Q: What does HSE06 + one-dimensional multiphonon theory give for Pd on C's site in C (space group Fd-3m) (net spin 3 μB at charge -1 and 2 μB at charge -2) (remark: such values missed their lab check badly, and real capture can be far faster)?
A: The direct multiphonon electron capture cross-section at 300 K, charge state -1 is 2.1e-19 cm², the direct multiphonon electron capture cross-section at 150 K, charge state -1 is 2.8e-20 cm², the direct multiphonon electron capture cross-section at 450 K, charge state -1 is 4.9e-19 cm², the electron capture coefficient Cn at 300 K by direct multiphonon capture, initial charge state -1 is 3.5e-12 cm³/s and the activation energy of the electron capture cross-section near 300 K, charge state -1 is 0.06 eV.

Task: estimate the DD-PBE0 on HSE06 geometries result for Rh replacing Ga (Rh_{Ga}) in GaN (charge 0, spin 1, about C3v symmetry, nucleus: Ga with 4 N at 1.94 to 1.96 Å, 3.15 Å from the atom with the most spin, mean of 3 alike) (remark: the isotropic part lacks core polarization).
Answer: isotropic hyperfine parameter a(⁶⁹Ga) -11.9 MHz and axial hyperfine coupling constant b of ⁶⁹Ga (with A∥ = a + 2b) 0.59 MHz

Task: estimate the r2SCAN+rVV10 result for monolayer AgScP2Se6 with a CuInP2S6-type structure (nonpolar reference, fully relaxed) (remark: not checked against measurements; it has no polar well).
Answer: E_rel (reference: polar phase) 0.0 meV per 10-atom cell

Q: What does ωB97M-V//ωB97X-D3(BJ) give for the gas-phase reaction Ir(C2H4)(acac) + CH4 → IrH(C2H4)(acac)(CH3) (acac: acetylacetonate) (remark: this method missed its lab check on activation energies)?
A: The singlet TS enthalpy at 298 K with respect to the isolated reactants (step 2 of 2) is -73.2 kJ mol⁻¹.

Task: estimate the rev-vdW-DF2 result for SiH3I adsorbed on the Co/Si-terminated CoSi2(110) surface.
Answer: d(Si–I) in the adsorbate 2.89 Å

Task: estimate the r²SCAN result for nitrogen vacancy (V_N) close to the interface between amorphous Al2O3 and amorphous Si3N4 (layer: amorphous Si3N4, distance from interface 2: 5.2 Å, bonded atoms: 3 Si) (remark: one site in one model; shallow levels aren't counted; the defect moves or rebonds away from this site; its rebonding leaves an atom further out short of a bond).
Answer: energetically favored charge state with the Fermi level at the top of the valence band of amorphous Si3N4 3 e and q(EF = E_CBM), a-Si3N4 -2 e

Q: What does HISS give for an O vacancy with added N near the interface of SiO2 on Si(001) (model 3) (5.6 Å into the amorphous SiO2 from interface 1) (remark: one site in one model; shallow levels aren't counted)?
A: The stable defect charge at EF − EV = 0, with EV that of Si is 0.00 e and the q at EF = E_CBM of Si is -1 e.

Task: estimate the r2SCAN ΔSCF on r2SCAN+rVV10 geometries result for a Cl atom (bonded to Ta; Cl-Ta 2.30 Å) of intact adsorbed TaCl5 on bare Si(100), with buckled dimers (p(2×2)) (coverage 0.85 per nm²) (remark: not checked against measurements; partly dissociated, with a bond stretched by over 18%; at best metastable, as a reacted form is lower).
Answer: initial-state contribution to the Cl 2p3/2 XPS shift relative to Cl bonded to Ta in the isolated TaCl5 molecule, averaged over 5 such atoms 0.20 eV

Q: What does RPBE on r2SCAN geometries give for Be migration by the vacancy mechanism in IrO2 (space group P42/mnm) (on Ir's site, paired with a vacancy of Ir) (remark: not checked against measurements; a structure wasn't relaxed in its final electronic state; a lower path may be missing; activation energies built on it missed their lab check)?
A: The activation energy for migration in the [1-10] direction is 3.22 eV, the upper limit on the migration energy for diffusion in all three dimensions is 3.56 eV and the maximum saddle-point energy of the dopant-moving jumps, with the lowest dopant–vacancy pair as zero is 3.22 eV.

Q: What does r²SCAN give for the Al self-interstitial (Al_{i}) in alpha-Al2O3 (space group R-3c) (spin state with total moment 1 μB for defect charge +2 and 0 μB for defect charge +1) (remark: one charge is never the lowest (negative U); this method missed its lab check)?
A: The trap level Et − Ev (+2/+1) is 5.57 eV and the trap depth Ec − Et (+2/+1) is 1.58 eV.

Q: What does HSE give for N replacing O next to N replacing O (N_{O}–N_{O}) in cubic O3Y2 (charge +1, spin 1/2, about C2 symmetry, nucleus: Y with 5 O at 2.23 to 2.30 Å and 1 N at 2.46 Å, 2.46 Å from the atom with the most spin, mean of 4 alike) (remark: the isotropic part lacks core polarization)?
A: The isotropic hyperfine constant a of yttrium-89 is -22.7 MHz and the Y-89 axial HFCC b (A∥ = a_iso + 2b) is -2.56 MHz.

Q: What does HSE06 on r2SCAN geometries give for a Ga atom (bonded to 4 O; 3.61 Å from the defect) at an O vacancy (charge 0; the missing O was bonded to 1 Ga and 2 Zn; nearest metals Ga at 1.5 Å, Zn at 1.6 Å, Zn at 2.5 Å, Ga at 3.2 Å and Ga at 3.5 Å) in amorphous Ga-Zn-O with Ga:Zn = 5:1 (remark: such values missed their lab check; a learned potential made the glass; the sign means little, as η is near 1)?
A: The C_Q(⁷¹Ga) is 14.9 MHz.

Task: estimate the r²SCAN result for Sb-doped GaAs (F-43m, 6.25% of As sites substituted, 1.4×10²¹ cm⁻³) (periodically repeated neutral dopants, lattice constants fixed at the undoped r2SCAN values, no SOC) (remark: not checked against measurements).
Answer: EV(doped) − EV(undoped) with the host cores aligned 0.079 eV, unfolded spectral weight of the valence band maximum 97 %, proportion of the VBM wavefunction residing on Sb 10 %, ΔE_CBM (doped minus undoped, host cores aligned) 0.087 eV, fraction of spectral weight preserved at the conduction band edge 94 % and Sb contribution to the conduction band minimum 1.8 %

Task: estimate the r²SCAN result for Al on Zr's site next to Al on Zr's site in monoclinic ZrO2 (space group P21/c) (charge -2) (remark: such values missed their lab check).
Answer: initial-state chemical shift of the oxygen 1s binding energy for one atom 1.2 Å from the centre of the defect, referenced to the perfect lattice -0.96 eV, initial-state chemical shift of the oxygen 1s binding energy for one atom 2.0 Å from the centre of the defect, referenced to the perfect lattice -0.59 eV, initial-state chemical shift of the oxygen 1s binding energy for one atom 2.1 Å from the centre of the defect, referenced to the perfect lattice -0.55 eV, initial-state chemical shift of the oxygen 1s binding energy for one atom 2.4 Å from the centre of the defect, referenced to the perfect lattice -0.49 eV, initial-state chemical shift of the oxygen 1s binding energy for one atom 2.7 Å from the centre of the defect, referenced to the perfect lattice -0.67 eV and mean initial-state O 1s binding energy shift of 2 atoms at 2.9 Å from the defect centre, relative to the pristine crystal -0.54 eV

Task: estimate the r²SCAN result for a free-standing 1.14 nm thick (110) film of Cu (space group Fm-3m) (9 atomic layers, with 5.5 O atoms/nm² adsorbed in an ordered layer on the top face) (remark: this method missed its lab check on elements' work functions).
Answer: average work function of the top and bottom surfaces 4.96 eV

Q: What does r²SCAN give for an In atom (bonded to 5 O and 1 H; to 5 O without the defect; 2.05 Å from the defect) at an O vacancy holding one H (charge +1; as H on metal; the missing O was bonded to 2 In and 2 Zn; nearest metals In at 1.8 Å, In at 2.1 Å, Zn at 2.4 Å, Zn at 2.7 Å and Zn at 2.9 Å) in amorphous In-Ga-Zn oxide (In:Ga:Zn = 5:1:6) (remark: not checked against measurements; a learned potential made the glass; includes a lasting rearrangement of the glass; without the cell's charged background, about 0.2 eV higher per unit of positive charge; with the core hole its sign may differ)?
A: The ΔEB(In 1s, initial state) with respect to the pristine-film In average is 0.50 eV and the ΔEB(In 1s, initial state) with respect to the same site in the defect-free cell is 0.34 eV.